First-principles data

alpha-quartz SiO2 (P3221), Ga on Si's site next to N on O's site | HSE | complex binding energy (Ga_Si× + N_O• ⇌ (Ga_Si–N_O)•, > 0 is attractive): 2.25 eV | complex binding energy (Ga_Si× + N_O× ⇌ (Ga_Si–N_O)×, > 0 is attractive): 1.70 eV | complex binding energy (Ga_Si′ + N_O× ⇌ (Ga_Si–N_O)′, > 0 is attractive): 0.14 eV | complex binding energy (Ga_Si′ + N_O′ ⇌ (Ga_Si–N_O)′′, > 0 is attractive): -1.56 eV
intermetallic Y₁₁Ni₄In₉(100) surface (Cmmm), terminated by a half layer of Y over Y | r²SCAN | azimuthally averaged tensile surface stress: 0.3 N/m
L12 Fe₃Ge(110) surface, terminated by a half layer of Fe over FeGe | r²SCAN | azimuthally averaged tensile surface stress: 2.1 N/m
Ba3CaSb2O9 (C2/c), (100) surface, ending in 2 O over O | r²SCAN | γ_surf: 1.1 J/m²
indium aluminum phosphide In₃AlP₄ (P-43m), H in an interstitial position (Hᵢ), under the most favorable growth conditions for the defect | r²SCAN with HSE06 band edges | formation energy ΔE_f with the Fermi level at the center of the bandgap: 1.79 eV
strontium zinc platinum oxide Sr₃ZnPtO₆ (R-3c), neutral Sr-site vacancy (V_Sr), at the Sr-rich extreme | r²SCAN | unrelaxed defect formation energy: 8.81 eV | change in net magnetisation: 0.0 μB
cadmium beryllium sulfide CdBeS₂ (I-42d), F substitutional on S (F_S), under the most favorable growth conditions for the defect | r²SCAN with HSE06 band edges (remark: further charges may be stable) | formation energy ΔE_f with the Fermi level at the center of the bandgap: 1.58 eV
N₂O₆Sr (Pa-3), La substitutional on Sr (La_Sr) | r²SCAN with HSE06 band edges (remark: further charges may be stable) | zero-phonon line for hole capture in charge state -1: 4.42 eV | reorganization energy for hole capture by the q = -1 defect: 2.41 eV | average phonon energy for hole capture in charge state -1: 46 meV | classical NMP hole-capture barrier (initial charge state -1): 0.42 eV | free-to-bound emission peak (radiative hole capture, initial q = -1): 2.02 eV | free-to-bound emission linewidth at 300 K (hole capture in charge state -1): 0.93 eV